First-principles data

NiPtAg2Cu4 (P4/mmm), 1 + 1 superlattice by DFT-PBE → calculated energy band gap 0.00 eV
CuPt-ordered GaInP2 by GFN1-xTB (tight binding) → atomic volume 24.1 A^3/atom
A15 GeMo3 by PET-OMat-S (machine-learned potential) → atomic volume 15.2 A^3/atom
monoclinic Au3CuSb2Sn2 (P2/m, monoclinic), superlattice, 1/1 stacking by DFT-r2SCAN → average distance between Sn and its 6 nearest neighbours 2.858 Å, average distance between Sb and its 6 nearest neighbours 2.861 Å
AgNi2Sn (Pmm2) by DFT-PBE → formation energy from the elements 0.11 eV per atom
tetragonal BaHf2O6Pb (P4/mmm, tetragonal) by DFT-r2SCAN → formation energy from the elements -3.29 eV per atom
La2Br3Cl3 (P-6), 3 + 3 superlattice by HSE06@PBE → calculated energy band gap 5.79 eV
monoclinic CGe3PbSi2Sn (Pm, monoclinic), superlattice, 2/2 stacking by MACE-MPA-0 (machine-learned potential) → atomic volume 22.8 A^3/atom
AlInO3, two-dimensional (2D) nanosheet, bilayer, one layer rotated by 180°, O over deeper-lying O by PET-OMat-S+D3(BJ) (machine-learned potential) → bilayer binding energy 0.338 J m-2
GeNiZr half-Heusler by PET-OMat-S (machine-learned potential) → atomic volume 16.9 A^3/atom
trigonal GaIn3SSeTe2 (P3m1, trigonal), superlattice, 2/2 stacking by MACE-MPA-0+D3(BJ) (machine-learned potential) → atomic volume 30.4 A^3/atom
zincblende GeSi, superlattice, 1/1 stacking by GW (G₀W₀@PBE) → calculated energy band gap 1.01 eV [measured: Si0.5Ge0.5 (alloy, amorphous): optical gap 1.43 eV (film, hydrogenated a-Si,Ge:H, about 50 at.% Ge, magnetron sputtered, Tauc plot)]
trigonal AgGaTe2 (P3m1, trigonal) by DFT-PBEsol → volumetric mass density 5.923 g/cc, mean nearest-neighbour (NN) spacing 2.638 Å, a 4.414 Å, lattice constant c 7.191 Å, average distance between Ga and its 4 nearest neighbours 2.716 Å [measured: AgGaTe2 (chalcopyrite, I-42d): density 6.05 g/cm³ (X-ray)]
MoSSe, two-dimensional (2D) nanosheet, bilayer, parallel stacking, S above a hollow site by PBE+D3(BJ) (remark: doubtful) → valence band maximum below the vacuum level 4.39 eV
tetragonal Co4Fe2MnNi (P4/mmm, tetragonal), superlattice, 1/1 stacking by MACE-MPA-0 (machine-learned potential) → C44 117.1 GPa, Hill-averaged Poisson ratio 0.295, polycrystalline P-wave velocity 5.223 km s⁻¹, v_t (polycrystal) 2.816 km s⁻¹, elastic Debye temperature θ_D 418.3 K
orthorhombic Ir2Pd3 (Immm, orthorhombic) by DFT-PBEsol → formation energy from the elements 0.14 eV per atom